[r2SCAN+rVV10] In6GaP5As2 (Cm, No. 8), Sb at the As position (site 1 of 2), 1-in-6 replacement: substitution energy = 0.7 eV
[r2SCAN meta-GGA] MgZn4S4Se (Imm2), Ga substituting for Mg, 1 in 5: substitution energy = 3.2 eV